Simulation summary

NbTaC2 (P-6m2, no. 187); LDA; formation energy from the elements: -0.4 eV atom⁻¹
Sc2InGaS6 (Pm); optB88-vdW; volume per atom: 24 A^3/atom
W4V (R-3m, no. 166); r2SCAN-L; theoretical bandgap energy: 0.0 eV
BiS2 (P-1, no. 2); PBEsol+D3(BJ) (remark: doubtful: it includes the strain energy of another functional's geometry); formation energy from the elements: -0.4 eV atom⁻¹